DFT results

According to PET-MAD-S 1.6 (machine-learned potential), a neutral C-on-N antisite (site 1 of 5) in Ta5VCN5 (P3m1) (48-atom cell, from the pure elements) has a formation enthalpy of 1.55 eV.
According to DFT-r2SCAN, a neutral H interstitial in SrSnP2O8 (P-3) (36-atom cell, from the pure elements) has a formation enthalpy of 1.45 eV.
At the SevenNet-0 (machine-learned potential) level, the point defect Auᵢ⁰ in AuSe₆Br₂ (P1̄) (27-atom supercell, referenced to the pure elements) (remark: doubtful: it includes the strain energy of another functional's geometry) shows a formation enthalpy of 0.65 eV.
At the GAM level, a neutral Si-on-Cu antisite (site 4 of 4) in Cu6InSi (Pmm2) (32-atom cell, from the pure elements) (remark: doubtful: it includes the strain energy of another functional's geometry) shows a formation enthalpy of 0.34 eV.
According to r²SCAN+SOC, a neutral Cu vacancy (8-fold site) in AgCu2Al (P4mm) (32-atom cell, from the pure elements) has a formation enthalpy of 0.80 eV.
According to DFT-PBEsol, the point defect Vac_Hf⁰ (site 2 of 3) in Hf₃TiVN₅ (R3m) (40-atom supercell, referenced to the pure elements) has a formation enthalpy of 2.40 eV.
At the DFT-HSE06 level, a neutral In vacancy in Rh2InP (Pmmn) (32-atom cell, from the pure elements) (remark: doubtful: it includes the strain energy of another functional's geometry) shows a formation enthalpy of 2.66 eV.
At the PET-OMAD-S+D3(BJ) (machine-learned potential) level, the point defect V_Zn⁰ (site 1 of 3) in CdHg₂Zn₃Te₆ (Cm) (36-atom supercell, referenced to the pure elements) shows a formation enthalpy of 1.67 eV.